We ran r2SCAN on the V$_{5}$Si$_{3}$–InAlAs$_{2}$(001) interface and found that its interfacial energy is 1.28 J/m^2.
When the CaAl$_{2}$–Si(111) interface is calculated with r2SCAN, the interfacial energy is 0.48 J/m^2.
When CuS2 on Si(110) is calculated with r2SCAN, the interfacial energy is -0.64 J/m^2.
When NiP on InGaP2(001) is calculated with r2SCAN, the interfacial energy is 1.16 J/m^2.
We ran r2SCAN on the RhAs–InAs(001) interface and found that its interfacial energy is 0.84 J/m^2.
When the LaPb$_{3}$–3C-SiC(001) interface is calculated with r2SCAN, the interfacial energy is 1.69 J/m^2.
When the Cu$_{2}$As–Si(001) interface is calculated with r2SCAN, the interfacial energy is 0.08 J/m^2.
We ran r2SCAN on PtTe on ZnO(0001) and found that its interfacial energy is 1.11 J/m^2.
When TiRe on ZnO(0001) is calculated with r2SCAN, the interfacial energy is -1.36 J/m^2.
When the WGe$_{2}$–ZnS(001) interface is calculated with r2SCAN, the interfacial energy is 1.69 J/m^2.
When the Pb–O-terminated diamond(111) interface is calculated with r2SCAN, the interfacial energy is -1.72 J/m^2.
We ran r2SCAN on NbSi2 on β-Ga2O3(001) and found that its interfacial energy is 1.39 J/m^2.
When the Ag$_{3}$Sb–InAlAs$_{2}$(001) interface is calculated with r2SCAN, the interfacial energy is 0.55 J/m^2.
When the Ta–Cd$_{2}$SeTe(001) interface is calculated with r2SCAN, the interfacial energy is 0.33 J/m^2.
When Ni2Si on Si(001), with segregated Sb is calculated with r2SCAN, the interfacial energy is 1.27 J/m^2.
When NiSi2 on InGaAs2(001) is calculated with r2SCAN, the interfacial energy is 1.18 J/m^2.
We ran r2SCAN on the VP–AlGaN$_{2}$(10$\bar{1}$0) interface and found that its interfacial energy is 2.20 J/m^2.
When Zn on BeTe(110) is calculated with r2SCAN, the interfacial energy is 0.45 J/m^2.
We ran r2SCAN on Bi on 6H-SiC(000-1) and found that its interfacial energy is 1.83 J/m^2.
When YRh5 on AlN(10-10) is calculated with r2SCAN, the interfacial energy is 1.01 J/m^2.
When the OsB$_{2}$–AlAs(001) interface is calculated with r2SCAN, the interfacial energy is 1.92 J/m^2.
When the WSi$_{2}$–InAlAs$_{2}$(110) interface is calculated with r2SCAN, the interfacial energy is 1.79 J/m^2.
We ran r2SCAN on the IrSn–GaAs(001) interface and found that its interfacial energy is 0.87 J/m^2.
When the Nb$_{3}$Au–AlN(10$\bar{1}$0) interface is calculated with r2SCAN, the interfacial energy is 1.91 J/m^2.
We ran r2SCAN on Er5Si3 on AlN(0001) and found that its interfacial energy is 1.53 J/m^2.
We ran r2SCAN on the SrSi–H-terminated diamond(001) interface and found that its interfacial energy is 0.61 J/m^2.
When the Zn–AlAs(110) interface is calculated with r2SCAN, the interfacial energy is 0.77 J/m^2.
When Hf2Ni on SiGe(110) is calculated with r2SCAN, the interfacial energy is 0.13 J/m^2.
When the Ni$_{3}$Ge–Ga$_{2}$AsSb(001) interface is calculated with r2SCAN, the interfacial energy is 0.85 J/m^2.
When ScCo on β-Ga2O3(-201) is calculated with r2SCAN, the interfacial energy is -2.54 J/m^2.
We ran r2SCAN on the YIr–4H-SiC(0001) interface and found that its interfacial energy is 1.38 J/m^2.
We ran r2SCAN on the AuSn–Ge(001) interface and found that its interfacial energy is 0.72 J/m^2.